DFT results

When double perovskite Ba2MnMoO6 in Fm-3m is calculated with r²SCAN+U, the density is 6.28 g/cc and the energy above the convex hull of competing phases is -37 meV atom⁻¹. We ran r2SCAN on Bi$_{12}$ZrO$_{20}$ sillenite and found that its density is 8.96 g/cc, its energy above the convex hull of competing phases is 24 meV atom⁻¹ and its cohesive energy (E$_{coh}$) is 4.21 eV/atom. We ran r2SCAN on Mg2InPN4 in Pmn21 and found that its density is 4.37 g/cc, its energy above the convex hull of competing phases is 8 meV atom⁻¹ and its cohesive energy (E$_{coh}$) is 4.41 eV/atom. We ran r2SCAN on C49 hafnium disilicide in No. 63 and found that its density is 8.03 g/cc, its energy above the convex hull of competing phases is 10 meV atom⁻¹, its cohesive energy (E$_{coh}$) is 5.79 eV/atom and its N(E$_{F}$) is 0.21 per eV per atom. Experimentally, it has a density of 8.03 g/cm³ (theoretical density). We ran r2SCAN on Ni$_{2}$SiP in No. 26 and found that its density is 6.11 g/cc, its energy above the convex hull of competing phases is 55 meV atom⁻¹, its cohesive energy (E$_{coh}$) is 4.75 eV/atom and its N(E$_{F}$) is 0.47 per eV per atom. When Zr3Te2 in I4/mmm is calculated with r2SCAN, the density is 6.61 g/cc, the energy above the convex hull of competing phases is 29 meV atom⁻¹, the cohesive energy (E$_{coh}$) is 5.17 eV/atom and the N(E$_{F}$) is 0.37 per eV per atom. We ran r²SCAN+U on Na3FeO3 in P21/c and found that its density is 3.04 g/cc and its energy above the convex hull of competing phases is -9 meV atom⁻¹. When Cu$_{3}$Nb$_{2}$O$_{8}$ in No. 2 is calculated with r2SCAN, the density is 5.59 g/cc, the energy above the convex hull of competing phases is 28 meV atom⁻¹ and the cohesive energy (E$_{coh}$) is 5.52 eV/atom. We ran r²SCAN+rVV10 on sphalerite-type cadmium(II) selenide and found that its density is 5.60 g/cc, its energy above the convex hull of competing phases is -376 meV atom⁻¹ and its cohesive energy (E$_{coh}$) is 2.74 eV/atom. Experimentally, it has a density of 5.66 g/cm³ (zinc blende). Experimentally, CdSe (P63mc) has a cohesive energy of 2.46 eV per atom (Born-Haber cycle). We ran r2SCAN on orthorhombic copper germanium selenide in No. 44 and found that its density is 5.60 g/cc, its energy above the convex hull of competing phases is 12 meV atom⁻¹, its cohesive energy (E$_{coh}$) is 3.50 eV/atom and its N(E$_{F}$) is 0.12 per eV per atom. As measured, it has a density of 5.57 g/cm³. We ran r2SCAN on 2H-copper(I) ferrite in No. 194 and found that its density is 5.55 g/cc, its energy above the convex hull of competing phases is 32 meV atom⁻¹ and its cohesive energy (E$_{coh}$) is 4.78 eV/atom. Measurements on CuFeO2 (delafossite, R-3m) find a density of 5.41 g/cm³ (natural mineral). When mullite-type Al$_{5}$O$_{6}$(BO$_{3}$) is calculated with r²SCAN+rVV10, the density is 2.95 g/cc, the energy above the convex hull of competing phases is 19 meV atom⁻¹ and the cohesive energy (E$_{coh}$) is 6.61 eV/atom. When it is measured, the density is 2.92 g/cm³ (ceramic, 99% dense).